DFT results

| compound | space group | method | result |
|---|---|---|---|
| monoclinic Cu1 Pd4 Ti1 | C2/m | r²SCAN | average Bader volume per Ti atom 9.3 Å³; average Bader volume per Pd atom 16.4 Å³; average Bader volume per Cu atom 11.6 Å³ |
| monoclinic Li2 Mg1 Np1 S4 | P2/m | r2SCAN shifted to the HSE06 gap | calculated optical absorption onset relative to E_g 0.18 eV; E_onset (direct absorption, α = 10/μm) 2.79 eV; α_dir(589 nm) 0.00 per μm; ideal solar conversion efficiency of a 0.5 micron thick PV cell without phonon-assisted absorption 8.7 % |
| Cr6AlGe | Pm-3 | r²SCAN | bulk modulus B 88 GPa |
| LiH6I | Immm | r2SCAN+rVV10 | effective hole mass parallel to a 0.79 m₀; b-axis hole mass m_h,b 5.4 m₀; effective hole mass along the crystallographic c axis 37 m₀ |
| monoclinic Ag3 Au2 In2 | C2/m | r²SCAN | average Bader volume per Ag atom 17.3 Å³; average Bader volume per Au atom 21.8 Å³; average Bader volume per In atom 17.9 Å³ |
| monoclinic Ca1 F5 Hg1 | C2/c | r²SCAN | ΔH_f -2.46 eV per atom |
| tetragonal Bi2 Hf3 Pd4 Sb2 | I-42m | r²SCAN | ΔH_f -0.64 eV per atom |
| hexagonal As5 La3 Ti1 | P6_3/mcm | r²SCAN | bulk modulus B 73 GPa |
| cubic In3 Te4 | P-43m | r2SCAN+rVV10 | Re(ε) at 633 nm 8.5; imaginary part of the relative permittivity at 633 nm 0.19 |
| tetragonal Hf1 Sn1 Zn2 | P4/mmm | r²SCAN | electric field gradient (EFG) V_zz at hafnium nuclei -8.63 ×10²¹ V/m²; EFG asymmetry parameter η at the Hf site 0.00; magnitude of C_Q(Hf) 703 MHz; highest-frequency Hf NQR line 151 MHz; electric field gradient (EFG) V_zz at zinc nuclei 5.06 ×10²¹ V/m²; EFG asymmetry parameter η at the Zn site 0.65 |
| monoclinic C13H14FNO7S | P2_1 | r2SCAN+rVV10 | magnitude of C_Q(S) 3.62 MHz; highest-frequency S NQR line 1.86 MHz; electric field gradient (EFG) V_zz at fluorine nuclei 27.5 ×10²¹ V/m²; EFG asymmetry parameter η at the F site 0.18 |
| tetragonal As2 Ca1 Fe1 Ru1 | I-4m2 | r²SCAN | average Bader volume per Ca atom 14.3 Å³; average Bader volume per Fe atom 12.2 Å³; average Bader volume per Ru atom 18.9 Å³; average Bader volume per As atom 23.5 Å³ |
| AgUI6 | P-31m | r2SCAN+rVV10 | largest on-site spin moment (sphere-integrated) 1.45 μB |
| tetragonal B4 Os4 Sm1 | P4_2/n | r²SCAN | reflectivity (450 nm) 47 %; reflectivity (550 nm) 48 %; reflectivity (633 nm) 48 %; reflectivity (650 nm) 47 % |
| tetragonal Ca1 Rh1 Ta1 | P4/nmm | r²SCAN | plasma frequency ω_p 4.03 eV; r.m.s. Fermi speed 5.10 ×10⁵ m/s; ρ_0λ product 15.9 ×10⁻¹⁶ Ω m²; plasma frequency along the direction where it is lowest 1.71 eV; ω_p,max 4.79 eV; ρλ product along the best axis 11.3 ×10⁻¹⁶ Ω m² |
| V6WRu | Amm2 | r²SCAN | μ_0M_s 0.065 T; spin polarization P at the Fermi energy -16 % |